formula & symmetry & case & theory & result \\
\hline
Ti6Zn4AlCd & C2/m & - & r2SCAN & D(E) averaged from about 0.4 eV below to about 0.4 eV above E_F 0.548 states/eV per atom; spin polarization around the Fermi energy 7.60 %; largest atomic spin magnetic moment 0.829 μ_B \\
HfZrMo4 & F-43m & - & r2SCAN & D(E) averaged from about 0.4 eV below to about 0.4 eV above E_F 0.548 states/eV per atom; Γ-point frequency of the computational cell's topmost phonon branch 327.5 cm^-1 \\
La3CuNi & Cmcm & - & HSE12s & D(E) averaged from about 0.4 eV below to about 0.4 eV above E_F 0.947 states/eV per atom \\
FeAlGe & P4/nmm & - & SCAN & D(E) averaged from about 0.4 eV below to about 0.4 eV above E_F 0.571 states/eV per atom \\
VZr2Se5S & Cm & - & HSE06+D3(BJ) & D(E) averaged from about 0.4 eV below to about 0.4 eV above E_F 0.115 states/eV per atom; spin polarization around the Fermi energy 70.13 %; largest atomic spin magnetic moment 1.149 μ_B \\
hexagonal hafnium diboride & - & - & vdW-DF2 & D(E) averaged from about 0.4 eV below to about 0.4 eV above E_F 0.106 states/eV per atom \\
ordered Mg4.5Cd0.5In & P-3m1 & - & LDA & D(E) averaged from about 0.4 eV below to about 0.4 eV above E_F 0.417 states/eV per atom \\
Ta2NbV3Mn6 & Cmmm & +2% equibiaxial strain in (010) & BLYP & D(E) averaged from about 0.4 eV below to about 0.4 eV above E_F 0.547 states/eV per atom \\